First-principles data

| Crystal | Symmetry | Functional | Total magnetic moment per atom [Bohr magnetons per atom] |
|---|---|---|---|
| TaMnRhGa | F-43m | DFT (r2SCAN) | 0.00 |
| YbOsB4 | Pbam, orthorhombic | DFT (r2SCAN) | 0.00 |